Computed values

| Crystal | Space group | Theory | Average DOS within approximately ±0.2 eV of the Fermi level [states/eV per atom] |
|---|---|---|---|
| Au6InSn | Cmmm | GGA-PBEsol | 0.362 |